Simulation summary

Within SCAN, As2BiMg6Sb in Fmm2 (remark: doubtful) is found to have a reciprocal of the direction-averaged inverse hole effective mass of 0.390 m₀.
Within LDA, Sn on the Al site in Al2Cu in P-3m1 (sublattice concentration 1/18) (remark: doubtful: it includes the strain energy of another functional's geometry) is found to have a substitutional energy of 0.7 eV.
Within rev-vdW-DF2, a neutral S-on-Ga antisite in In3GaSe2S2 in R3m (under +2.4% of biaxial strain in the (0001) plane (on the ordered crystal's own axes), 32-atom cell) is found to have a mean radial displacement of the defect's first coordination shell (positive outward) of 0.166 Å and a maximum host-atom displacement of 0.526 Å.
Within PET-OMat-S (machine-learned potential), Zr4Nb2C3N3 in Pm is found to have a volume per atom of 12 A^3/atom.
Ge3Si7Sn2 in P3m1 was studied in GFN1-xTB (tight binding), where its isotropic shear modulus μ (Hill approximation) equals 34.04 GPa, its Hill-averaged Young's modulus equals 88.48 GPa, its single-crystal elastic constant C11 equals 122.0 GPa, its single-crystal elastic constant C12 equals 49.98 GPa, its single-crystal elastic constant C13 equals 43.89 GPa and its single-crystal elastic constant C33 equals 144.0 GPa.
Within LDA, a sheet of As in Cmce (2 layers) is found to have an EA of 4.3 eV.
Within LDA, the Al2GaIn2Sb5(100) surface in Imm2 (film 9.1 angstroms in thickness) is found to have an EA of 4.1 eV.
Within PBE, the C3HfVW(11-20) surface in P3m1 (film 9.4 angstroms in thickness) is found to have a work function of 4.0 eV.
Within PBE, Na substituting for Ca in CaF2 in Fm-3m (1 in 8) is found to have a length of lattice vector a of 5.529 Å, an average of the 8 shortest interatomic distances from the doping site of 2.477 Å and a change in cell volume per atom of 0.799 %.
Within PBEsol, the m-hafnium oxide(001) surface (film 10.6 angstroms in thickness) is found to have an E_vac − E_VBM of 7.2 eV.
Within vdW-DF-cx, a film with its surfaces parallel to the (11-20) planes of AlCu (thickness ≈ 8 Å, Sn substituted for the outermost Al) is found to have a work function of 4.6 eV.
Within HSE06@PBE, Ga2InN3 in P3m1 is found to have a theoretical largest spacing between adjacent energy levels near the Fermi level of 1.609 eV and a theoretical E_gap (HOMO-LUMO) of 1.609 eV.
HfSSe3Zr in C2/m was studied in LDA (remark: doubtful: the gap is so narrow that the bands may be crossed or inverted), where its theoretical band gap equals 0.1 eV.
Within r2SCAN, the dimanganese boride(101) surface in I4/mcm (film 8.0 angstroms in thickness) (remark: doubtful) is found to have an electronic density of states near the Fermi level (within about 0.2 eV) of 1.189 states/eV per atom.
LiNaNb2O6 in R3 was studied in PBEsol, where its length of lattice vector a equals 5.274 Å and its lattice constant c equals 14.83 Å.
the CeGe2Ni2(100) surface in I4/mmm (film 6.1 angstroms in thickness) was studied in PBEsol, where its electronic density of states near the Fermi level (within about 0.2 eV) equals 1.883 states/eV per atom, its spin polarization P close to the Fermi level equals 53.26 % and its largest atomic spin magnetic moment equals 0.712 μ_B.
the HfS3Sn(010) surface in Pnma (film 3.7 angstroms in thickness) was studied in LDA (remark: doubtful: it includes the strain energy of another functional's geometry), where its γ_surf equals 0.6 J m⁻².
Within HSE06, AlAs2Ga2N in I-4m2 is found to have a theoretical smallest direct gap of 0.602 eV.
the AuPdSn2(11-20) surface in P-3m1 (film 4.2 angstroms in thickness) was studied in LDA (remark: doubtful: it includes the strain energy of another functional's geometry), where its γ_surf equals 0.9 J m⁻².
the Cd2HgSTe2(010) surface in Imm2 (film 8.9 angstroms in thickness) was studied in PBEsol, where its γ_surf equals 0.2 J m⁻².
Within HSE06, 1T-HfSe2 in P-3m1 is found to have a theoretical band gap of 0.9 eV. Experimentally, it has a band gap of 1.13 eV (n-type).
Within rev-vdW-DF2, Cs2AlGaS4 in C2 (remark: doubtful: it includes the strain energy of another functional's geometry) is found to have an energy of mixing ΔE_mix (reference states: CsGaS2 and CsAlS2, both in space group C2/c) of 1.669 meV atom⁻¹.
A 2D sheet of BiSbSeTe2 in R3m (2 ML) was studied in PET-OMat-S+D3(BJ) (machine-learned potential), where its cleavage energy E_cl equals 0.4 J m⁻².
B4NbTa5 in P4/m was studied in PBE, where its theoretical band gap equals 0.0 eV.